Cd3Mg4S4Se3 [R3m], +2.4% biaxial strain in the (11-20) plane by PBEsol → theoretical band-gap energy 0.97 eV
Al3NPAs [P3m1] by PET-OMAD-S (machine-learned potential) → volume per atom 17.5 Å^3/atom
ZrTiMo2Si4 [Pmm2], -2% uniaxial strain along [001] by r2SCAN → volume per atom 15.6 Å^3/atom
SnSi4C [P3m1], +0.8% biaxial strain in the (0001) plane by r2SCAN (remark: doubtful) → density of electronic states g(E) within roughly 0.2 eV on either side of the Fermi level 0.144 states/eV per atom